{"formula": "epitaxial Ti strained to the in-plane lattice of Zr(0001)", "xc": "DFT-PBEsol", "remark": "the same calculation in r2SCAN+rVV10 missed its lab check on wetting", "energy per atom to add monolayer 1 from the unstrained bulk metal (negative if it wets) [eV]": 0.32, "energy per atom to add monolayer 2 from the unstrained bulk metal [eV]": 0.12, "change in surface energy from the first monolayer, against the bulk metal [J/m²]": 0.59, "binding energy per atom of the first monolayer against free atoms (positive if bound) [eV]": 5.50, "energy per atom to bury the first monolayer under the substrate's top layer [eV]": -0.19}
{"formula": "amorphous oxide of In and Zn in the atomic ratio 1:1", "case": "In atom (bonded to 6 O; 3.59 Å from the defect) at an O vacancy holding two H (charge 0; as two H on metals; the missing O was bonded to 2 In and 1 Zn; nearest metals Zn at 1.9 Å, In at 2.0 Å, In at 2.1 Å, In at 3.1 Å and In at 3.4 Å)", "xc": "DFT-r2SCAN", "remark": "not checked against measurements; a learned potential made the glass; includes a lasting rearrangement of the glass; with the core hole its sign may differ", "initial-state In 1s binding-energy shift (relative to its element's mean in the defect-free film) [eV]": -0.07, "initial-state In 1s binding-energy shift (relative to the same atom without the defect) [eV]": 0.22}
{"formula": "isolated neutral Ca–Rb diatomic system", "case": "lowest electronic state found, relative to the separated-atom limit", "xc": "scalar-relativistic LDA", "remark": "not checked against measurements", "interaction energy (0.25 Å apart) [eV]": 8022.7, "interaction energy (0.3 Å apart) [eV]": 5251.6, "interaction energy (0.35 Å apart) [eV]": 3649.4, "interaction energy (0.4 Å apart) [eV]": 2584.3, "interaction energy (0.45 Å apart) [eV]": 1824.5, "interaction energy (0.5 Å apart) [eV]": 1326.9}
{"formula": "InAl7N8", "sg": "Cm", "case": "interstitial W, an ordered alloy", "xc": "DFT-r2SCAN", "remark": "this charge state isn't settled", "distance from the W atom to its nearest neighbour, N (charge +4) [Å]": 1.82, "distance from the W atom to its nearest neighbour, N (charge +3) [Å]": 2.11}
{"formula": "normal In-O bond near the interface of a-Al2O3 on a-InGaZnO4", "case": "3.3 Å into the amorphous InGaZnO4 from interface 2, total charge 0, reaction: In-O + H2 → In-H + H-O", "xc": "HISS", "remark": "one path at one site in one model; may include a change elsewhere in the stack; the products have a lower arrangement; not checked against measurements", "energy of the final state relative to the neutral site alone and H2 in the gas [eV]": 1.02}
{"formula": "elementary step MoOCl3* + Si* → MoOCl2* + SiCl* on Mo(110)", "xc": "rev-vdW-DF2", "Mo-Cl distance in the transition state (breaking bond) [Å]": 4.22, "Cl-Si distance in the transition state (forming bond) [Å]": 2.20, "magnitude of the transition state's imaginary frequency (rigid slab) [cm-1]": 67, "net Bader charge on the adsorbate in the transition state [e]": -2.08, "zero-point correction to the forward barrier [eV]": -0.01}
{"formula": "zinc blende AsGa", "sg": "F-43m, #216", "experiment": "a = 5.653 Å (zincblende, 300 K)", "xc": "DFT-PBEsol", "lattice constant a [Å]": 5.683}
{"formula": "one H atom on free-standing pristine hexagonal bilayer SiO2", "case": "where it lands", "xc": "r2SCAN+rVV10", "remark": "within the noise", "harmonic wavenumber of the guest with the sheet held still (highest mode) [cm-1]": 184, "harmonic wavenumber of the guest with the sheet held still (2nd highest mode) [cm-1]": 88, "harmonic wavenumber of the guest with the sheet held still (3rd highest mode, negative if imaginary) [cm-1]": -151}
{"formula": "amorphous multicomponent oxide with In, Ga and Zn cations in a mole ratio of 3:1:1", "case": "Zn atom (bonded to 5 O; 3.90 Å from the defect) at an O vacancy holding one H (charge -1; as H on metal; the missing O was bonded to 2 In and 1 Zn; nearest metals In at 1.6 Å, In at 2.1 Å, In at 2.2 Å, Zn at 2.6 Å and Zn at 3.1 Å)", "xc": "HSE06 on r2SCAN geometries", "remark": "such values missed their lab check; a learned potential made the glass; it may ionize in a larger cell; metals trap two of the electrons, and in HSE06 such forms are almost never as stable as charge +1", "quadrupole coupling C_Q of ⁶⁷Zn [MHz]": 24.5}
{"formula": "wurtzite AlN", "sg": "P63mc", "case": "Se on N's site, charge -1, no free-carrier scattering, averaged over directions", "xc": "r2SCAN + T-matrix and Boltzmann transport", "remark": "this method missed its lab check on dopants that give free carriers; the defect's scattering is probably a little low", "lattice thermal conductivity at 300 K (1e17 defects/cm³) [W/(m K)]": 343, "lattice thermal conductivity at 300 K (1e18 defects/cm³) [W/(m K)]": 329, "lattice thermal conductivity at 300 K (1e19 defects/cm³) [W/(m K)]": 254, "lattice thermal conductivity at 300 K (1e20 defects/cm³) [W/(m K)]": 115, "lattice thermal conductivity at 300 K (1e21 defects/cm³) [W/(m K)]": 37.5}
{"formula": "freestanding HfO2 membrane with (011) faces and 6 cation layers, derived from the polar oIII polymorph (Pca2_1)", "case": "polarization along c, 1 OH⁻ adsorbed on the positive surface and 1 H⁺ on the negative surface per 37 Å² cell", "xc": "r2SCAN+rVV10", "remark": "not checked against measurements", "polar displacement in the film's middle as a share of the bulk's (along the bulk's direction) [%]": 108, "polar displacement of the cations relative to the anions in the film's middle (in-plane magnitude) [Å]": 0.222, "polar displacement of the cations relative to the anions in the film's middle (toward the positive face) [Å]": 0.217}
{"formula": "monoclinic (P21/c) HfO2 with Be on 9.38% of the cation sites and compensating vacancies on 4.69% of the O sites", "case": "stress-free, one quasi-random Hf29Be3O61 cell", "xc": "DFT (LDA)", "remark": "not checked against measurements; the polar phase is strongly distorted; a more distorted form of the stress-free polar phase is lower", "energy relative to the polar Pca21 phase [meV per formula unit]": -54.9}
{"formula": "amorphous oxide of In and Zn in the atomic ratio 1:3", "case": "In atom (bonded to 6 O at 2.14 to 2.36 Å), pristine, quenched model 4", "xc": "LAK on r2SCAN geometries", "remark": "such values missed their lab check, which had only other elements; a learned potential made the glass", "quadrupole coupling C_Q of ¹¹⁵In [MHz]": -175}
{"formula": "w-GaN:Sc with Sc at 45.8% of cation sites", "case": "stress-free, single Ga26Sc22N48 special quasirandom structure, collective polarization reversal through the hexagonal-BN-like intermediate", "xc": "HSE06 on r2SCAN+rVV10 geometries", "computed band gap (at the transition state) [eV]": 2.77}
{"formula": "w-GaN:Y with Y at 16.7% of cation sites", "case": "uniform switching path through layered-hexagonal, (0001) film, ε_biax = -1%, one quasirandom Ga40Y8N48 cell", "xc": "DFT (LDA)", "remark": "the same calculation in r2SCAN+rVV10 missed its lab check; real films switch at far lower fields", "intrinsic coercive field from the path's steepest slope (forward) [MV/cm]": 40.4, "intrinsic coercive field from the path's steepest slope (backward) [MV/cm]": 40.3}
{"formula": "elementary step CCN* → CN* + C* on RhAl(110) with mixed Al/Rh termination", "xc": "RPBE//rev-vdW-DF2", "remark": "the surface itself rearranges; a lower path, on which other bonds change too, may exist", "activation barrier from the adsorbed reactant [eV]": 1.86}